Simulation summary

Task: estimate the TM result for Ag₂Zn₂AlGaTe₆ in P1, #1 (remark: doubtful: it includes the strain energy of another functional's geometry).
Answer: mixing energy relative to AgZnGaTe₃ and AgZnAlTe₃ in the Cm structure 0.212 meV/atom